Crystal & Case & Method & Remark & E$_a$ relative to separately adsorbed reactants [eV] \\
\hline
hydrogenation of the surface acac ligand to Hacac* by N$_2$H$_4$*, leaving NH$_2$NH*, on Ru(0001) & Hacac: acetylacetone (enol), acac: acetylacetonate & RPBE//rev-vdW-DF2 & close to its periodic image, so may depend on the cell's size; a lower minimum lies just before the saddle & 0.25 \\
reaction Mo(Cp)* + O* → Mo* + cyclo[CH(O)CHCHCHCH]* on Mo(111) & - & optB88-vdW//rev-vdW-DF2 & the same calculation in rev-vdW-DF2 missed its lab check; a lower path, on which other bonds change too, may exist; only an estimate, as no saddle converged & 3.33 \\